First-principles data

At the r²SCAN+rVV10 level, Cd2Te3Zn (Cc) shows a mean Bader charge (Cd) of 0.60 e, a mean Bader charge (Zn) of 0.61 e and a mean Bader charge (Te) of -0.60 e.